formula; symmetry; system; theory; remark; result
AuAl2; Fm-3m; F trapped at a vacancy of Al, F next to 1 Al, including the vacancy's formation, F taken from F2 gas, removed Al referred to the pure element; DFT-r2SCAN; "not checked against measurements; it has a very soft mode at the vacancy, so its vibrations are rough"; zero-point-corrected energy of solution ΔE_sol -0.87 eV
germanium (space group Fd-3m) with a substitutional indium concentration of 1.4×10²¹ atoms/cm³ (3.12 at.%); -; periodic charge-neutral doping, pristine r2SCAN lattice constants, SOC not included, using the L-valley conduction band edge; LAK on r²SCAN geometries; the same calculation in HSE06 missed its lab check; "computed carrier-induced bandgap shift at matched hole density (undoped host, uniform neutralising background) 0.007 eV; optical bandgap increase of the undoped host with as many holes in a homogeneous neutralizing background 0.881 eV; hole effective mass from the plasma frequency (undoped host in jellium, same p) 0.329 m_0; unscreened plasma energy of the undoped host at the same hole concentration with a jellium background 2.39 eV"
amorphous In-Ga-Zn-O (In:Ga:Zn = 3:1:2); -; O atom (bonded to 2 Ga and 1 Zn at 1.83 to 1.96 Å), defect-free quenched configuration #1; HSE06 on r²SCAN geometries; "such values missed their lab check; a learned potential made the glass"; NQCC C_Q for ¹⁷O 5.53 MHz
tantalum- and nitrogen-doped TiO2 anatase (2 Ta in place of titanium and 2 N in place of oxygen in 8 formula units); -; most favorable arrangement found, P2221 symmetry, no external stress; r²SCAN+rVV10; not checked against measurements; "ECoN(Ta) 5.9; maximum Ta displacement from the ideal position 0.04 angstrom; maximum O displacement from the ideal position 0.09 angstrom; maximum N displacement from the ideal position 0.08 angstrom"
wurtzite-type Al0.75Sc0.25N with lanthanum substituted on 16.7% of the cation sites; -; σ = 0, Al28Sc12La8N48 SQS (one configuration), homogeneous P reversal, wurtzite → h-BN-like → inverted wurtzite; HSE06 on r²SCAN+rVV10 geometries; not checked against measurements; ferroelectric switching energy barrier 178.1 meV per formula unit
Cu; Fm-3m; Ti-B pair (Ti on Cu's site and interstitial B), 108-site supercell, 2.14 Å apart, sharing 4 host neighbours, B beside 5 Cu; PBEsol on rescaled r²SCAN geometries; "not checked against measurements; the lone B has another site of nearly the same energy"; pair binding energy (positive when binding is favorable) 0.089 eV
NiBr2 → NiBr + Br (gas phase); -; -; CCSD(T)//ωB97X-D3(BJ); not checked against measurements; bond dissociation energy D_0 3.19 eV
the reaction Pt(CH2CHCH2)* → Pt(CH2CHCH)* + H* on Pt(111); -; -; harmonic transition-state theory on rev-vdW-DF2; "this method missed its lab check on barriers; the barrier may be too low, as DFT didn't follow the whole path"; "base-10 logarithm of the forward reaction rate constant in s⁻¹ at 200 °C 6.7; base-10 logarithm of the forward reaction rate constant in s⁻¹ at 300 °C 7.8; base-10 logarithm of the forward reaction rate constant in s⁻¹ at 400 °C 8.6; 300 °C reverse rate constant per site at unit coverages, log10(k/s⁻¹) 8.7"